| compound | space group | method | result |
|---|---|---|---|
| NaCuHgSiS4 | I-4, no. 82 | LDA | lowest optical phonon at the zone centre (negative if imaginary) 36.78 cm⁻¹ |
| BaMoS4 | I41/a, no. 88 | optPBE-vdW | volume 28.9 Å³ per atom |